pristine Cu(111), reaction [C4H10O3P]* + Ru(tmm)(CO)3 → [C4H10O3P]Ru(tmm)(CO)2* + CO (Ru(tmm)(CO)3 = tricarbonyl(trimethylenemethane)ruthenium) at a full inhibitor layer of butylphosphonic acid (bound by BuPO3H2 → PC4H10O3* + ½ H2; 5.4 per nm²), less one molecule per cell,, 1.48 nm² slab cell, gas phase at 10 Pa
functional: transition-state theory on optB88-vdW//r²SCAN+rVV10
remark: not checked against measurements; from a constrained structure, not a true saddle; the products lie above the transition state; the reference layer relaxed to a lower form; the top may be a constrained point on the way into the layer; with estimated vibrations
Arrhenius activation energy at 250 °C, relative to the adsorbed state: 3.09 eV
log10[k(250 °C)/s⁻¹] for the adsorbed precursor state reacting: -17.7
lg of the reactive collision probability at the surface at 250 °C: -34.1

amorphous Si₃N₄ film surface with NH₂ and NH site densities of 4.3 and 4.3 nm⁻², respectively, reaction NH2* + FC6H4NH2 → C6H5FN* + NH3, 1.16 nm² slab cell, gas phase at 10 Pa
functional: transition-state theory on r²SCAN+rVV10
remark: this method missed its lab check on sticking probabilities; its edge-sharing tetrahedra may be unusually reactive; one patch of a glass that a learned potential made; the adsorbed and transition states count from slightly different forms of the surface; the slab has a lower form; with estimated vibrations
Arrhenius activation energy at 250 °C, relative to the adsorbed state: 1.77 eV
log10 of the pre-exponential factor for the reaction from the adsorbed state in s⁻¹ at 250 °C: 11.9
log10[k(250 °C)/s⁻¹] for the adsorbed precursor state reacting: -5.1

a-HfO₂ (6.7 OH/nm²), reaction O-H* + MoCl5 → O-MoCl4* + HCl at a full inhibitor layer of ethanol (bound by EtOH + OH* → C2H5O* + H2O; 5.9 per nm²), 1.19 nm² slab cell, gas phase at 10 Pa
functional: transition-state theory on rev-vdW-DF2//r²SCAN+rVV10
remark: not checked against measurements; from a constrained structure, not a true saddle; one patch of a glass that a learned potential made; with estimated vibrations
Arrhenius activation energy at 400 °C, relative to the adsorbed state: 1.09 eV
log10[k(400 °C)/s⁻¹] for the adsorbed precursor state reacting: 2.5
lg of the reactive collision probability at the surface at 400 °C: -10.5

pristine W(110), reaction Mo(MeCp)(CO)2(NO) → O* + C8H7MoNO2* (Mo(MeCp)(CO)2(NO) = dicarbonyl(methylcyclopentadienyl)(nitrosyl)molybdenum) at a full inhibitor layer of aniline (bound by aniline → C6H6N* + ½ H2; 2.0 per nm²), less one molecule per cell,, 1.48 nm² slab cell, gas phase at 10 Pa
functional: transition-state theory on rev-vdW-DF2//r²SCAN+rVV10
remark: not checked against measurements; with estimated vibrations
Arrhenius activation energy at 250 °C, relative to the adsorbed state: 0.57 eV
log10[k(250 °C)/s⁻¹] for the adsorbed precursor state reacting: 7.6
log kb (base 10, backward reaction, s⁻¹) at 250 °C: -18.9
lg of the reactive collision probability at the surface at 250 °C: 0.0

a-SiO₂ (4.1 OH/nm²), reaction O-H* + Mo(NtBu)2(NMe2)2 → O-Mo(NtBu)2(NMe2)* + HNMe2 (Mo(NtBu)2(NMe2)2 = bis(tert-butylimido)bis(dimethylamido)molybdenum) at a full inhibitor layer of trimethoxy(propyl)silane (bound by Si(nPr)(OMe)3 + H* → SiC5H13O2* + CH4O; 2.8 per nm²), less one molecule per cell,, 1.45 nm² slab cell, gas phase at 10 Pa
functional: transition-state theory on optB88-vdW//r²SCAN+rVV10
remark: not checked against measurements; one patch of a glass that a learned potential made; the slab has a lower form; with estimated vibrations
Arrhenius activation energy at 250 °C, relative to the adsorbed state: 0.79 eV
log10[k(250 °C)/s⁻¹] for the adsorbed precursor state reacting: 2.3
log kb (base 10, backward reaction, s⁻¹) at 250 °C: 8.0
EA (Arrhenius) for volatile product desorption at 250 °C: 1.06 eV
log10 k_des (k_des in s⁻¹) for the gaseous product at 250 °C: 9.3
lg of the reactive collision probability at the surface at 250 °C: -5.4

pristine Ru(0001), reaction RuCp2 → C10H9Ru* + H* (by C-H scission; RuCp2 = bis(cyclopentadienyl)ruthenium) at a full inhibitor layer of acetic acid (bound by AcOH → C2H3O2* + ½ H2; 7.6 per nm²), less one molecule per cell,, 1.57 nm² slab cell, gas phase at 10 Pa
functional: transition-state theory on r²SCAN+rVV10
remark: not checked against measurements; with estimated vibrations
Arrhenius activation energy at 250 °C, relative to the adsorbed state: 2.49 eV
log10 of the pre-exponential factor for the reaction from the adsorbed state in s⁻¹ at 250 °C: 12.1
log10[k(250 °C)/s⁻¹] for the adsorbed precursor state reacting: -12.0
log kb (base 10, backward reaction, s⁻¹) at 250 °C: 11.2
lg of the reactive collision probability at the surface at 250 °C: -24.5

a-Al₂O₃ (7.2 OH/nm²), reaction O-H* + MoO2Cl2 → O-MoO2Cl* + HCl at a full inhibitor layer of benzotriazole (bound by benzotriazole + OH* → C6H4N3* + H2O; 3.6 per nm²), 1.11 nm² slab cell, gas phase at 10 Pa
functional: transition-state theory on ωB97M-V//r²SCAN+rVV10
remark: not checked against measurements; one patch of a glass that a learned potential made; the slab has a lower form; with estimated vibrations
Arrhenius activation energy at 400 °C, relative to the adsorbed state: 1.34 eV
log10[k(400 °C)/s⁻¹] for the adsorbed precursor state reacting: 1.3
log kb (base 10, backward reaction, s⁻¹) at 400 °C: 7.9
EA (Arrhenius) for volatile product desorption at 400 °C: 0.57 eV
log10 k_des (k_des in s⁻¹) for the gaseous product at 400 °C: 11.8
lg of the reactive collision probability at the surface at 400 °C: -12.2

a-InGaZnO₄ (6.9 OH/nm²), reaction [C4H9S]* + MoO2Cl2 → Cl* + [C4H9S]MoO2Cl at a full inhibitor layer of butanethiol (bound by BuSH + OH* → C4H9S* + H2O; 5.2 per nm²), 1.16 nm² slab cell, gas phase at 10 Pa
functional: transition-state theory on HSE06-D3(BJ)//r²SCAN+rVV10
remark: not checked against measurements; from a constrained structure, not a true saddle; one patch of a glass that a learned potential made; the slab has a lower form; the top may be a constrained point on the way into the layer; with estimated vibrations
Arrhenius activation energy at 400 °C, relative to the adsorbed state: 0.34 eV
log10[k(400 °C)/s⁻¹] for the adsorbed precursor state reacting: 9.7
log kb (base 10, backward reaction, s⁻¹) at 400 °C: 7.9
lg of the reactive collision probability at the surface at 400 °C: -4.1

clean TiN(100) surface, reaction Mo(NMe2)4 → C8H23MoN4* + H* (by C-H scission, on the surface's metal atoms; Mo(NMe2)4 = tetrakis(dimethylamido)molybdenum) at a full inhibitor layer of acetic acid (bound by AcOH → C2H3O2* + ½ H2; 5.6 per nm²), 1.78 nm² slab cell, gas phase at 10 Pa
functional: transition-state theory on optB88-vdW//r²SCAN+rVV10
remark: not checked against measurements; from a constrained structure, not a true saddle; its electronic state is in doubt; with estimated vibrations
Arrhenius activation energy at 250 °C, relative to the adsorbed state: 3.26 eV
log10[k(250 °C)/s⁻¹] for the adsorbed precursor state reacting: -23.4

GaN(0001) with 0.75 ML OH + 0.25 ML H₂O on the surface Ga atoms, reaction OH* + aniline → NHPh* + H2O, 1.05 nm² slab cell, gas phase at 10 Pa
functional: transition-state theory on optB88-vdW//r²SCAN+rVV10
remark: r2SCAN+rVV10 missed its lab check on sticking probabilities; other bonds change too; the polar slab has an unscreened field; the slab has a lower form
Arrhenius activation energy at 250 °C, relative to the adsorbed state: 1.17 eV
log10[k(250 °C)/s⁻¹] for the adsorbed precursor state reacting: -1.2
log kb (base 10, backward reaction, s⁻¹) at 250 °C: 5.2
lg of the reactive collision probability at the surface at 250 °C: -11.7

pristine Mo(110), reaction TiCl4 → TiCl2* + Cl* + Cl* (in which further bonds part too), 1.12 nm² slab cell, gas phase at 10 Pa
functional: transition-state theory on optB88-vdW//r²SCAN+rVV10
remark: r2SCAN+rVV10 missed its lab check on sticking probabilities; a higher saddle may lie on the way; an unconfirmed saddle; the adsorbed molecule has a nearly broken bond; the saddle may be that of another motion; with estimated vibrations
Arrhenius activation energy at 250 °C, relative to the adsorbed state: 0.01 eV
log10[k(250 °C)/s⁻¹] for the adsorbed precursor state reacting: 12.2
log10 of the one-way (forward) rate per site in s⁻¹ at 250 °C, with no reverse reaction: 4.2